DFT results

monoclinic HfO2 in P21/c, no. 14, tungsten–vacancy complex (WHf–VHf), charge -1, spin 1/2, about C1 symmetry, nucleus: O with 3 Hf at 2.05 to 2.15 Å, 2.57 Å from the atom with the most spin by DD-PBE0 on HSE06 geometries (remark: this charge is never the stable one) → a_iso(¹⁷O) -13.3 MHz, ¹⁷O anisotropic hfi parameter (A∥ − a)/2 -11.7 MHz, quadrupolar coupling constant χ of oxygen-17 -0.96 MHz, net spin within the atom's Voronoi cell 0.066 electrons
Zr adatom on W(100) by transition-state theory on r2SCAN+rVV10 (remark: this method missed its lab check on barriers; the slab's magnetism may be an artefact) → single-path hopping rate in the second most favorable direction at 25 °C 1.1e-10 s⁻¹, single-path hopping rate in the second most favorable direction at 100 °C 3.5e-06 s⁻¹, single-path hopping rate in the second most favorable direction at 250 °C 0.49 s⁻¹, single-path hopping rate in the second most favorable direction at 400 °C 350 s⁻¹